DFT results

r2SCAN gives BaInNb2N5 (space group Pna21) a calculated density of 5.33 g/cm^3, an energy relative to competing phases of 30 meV/atom and an E_coh per atom of 5.51 eV atom⁻¹.